First-principles data

At the DFT (r2SCAN) level, rutile VO2 (space group P42/mnm) (no spin) shows an electronic DOS in a window of about ±0.4 eV centered on the Fermi energy of 0.793 states/eV per atom.
At the DFT (PBEsol) level, hexagonal AlHf4N3 (space group No. 194) (+1.5% (0001) biaxial strain, out-of-plane dimension fixed) shows an electronic DOS in a window of about ±0.4 eV centered on the Fermi energy of 0.243 states/eV per atom.
At the optB88-vdW level, AlB2As3 (space group P-6m2) (at 2 GPa) shows an electronic DOS in a window of about ±0.4 eV centered on the Fermi energy of 0.263 states/eV per atom.
According to DFT (r2SCAN), triclinic Si6C4SnGe (space group No. 1) (+1% (001) biaxial strain, out-of-plane dimension fixed) has an electronic DOS in a window of about ±0.4 eV centered on the Fermi energy of 0.195 states/eV per atom, a strain energy of 2.668 meV per atom and an average in-plane normal stress (+ tensile, − compressive) of 3.122 GPa.